First-principles data

Ir in Fm-3m, no. 225, migration of the helium interstitial by r²SCAN+rVV10 + harmonic transition-state theory on rescaled r²SCAN geometries and vibrations (remark: not checked against measurements; most of the impurity would be trapped at vacancies, so a measured diffusivity would be lower) => log10 of the diffusivity in m²/s (100 °C) -9.6, log10 of the diffusivity in m²/s (400 °C) -8.6, log10 of the diffusivity in m²/s (800 °C) -8.2, activation energy of diffusion (Arrhenius slope at 400 °C) 0.14 eV, log10 of the diffusion prefactor D0 in m²/s (400 °C) -7.5
TiSi2 in Fddd, C migration by the interstitial mechanism, with a the shortest axis and c the longest, in the slowest direction, along [001] by RPBE + harmonic transition-state theory on rescaled r²SCAN geometries and vibrations (remark: not checked against measurements; the barrier for three-dimensional diffusion is at rougher settings) => log10 of the diffusivity in m²/s (100 °C) -19.2, log10 of the diffusivity in m²/s (400 °C) -13.5, log10 of the diffusivity in m²/s (800 °C) -10.9, activation energy of diffusion (Arrhenius slope at 400 °C) 0.94 eV, log10 of the diffusion prefactor D0 in m²/s (400 °C) -6.5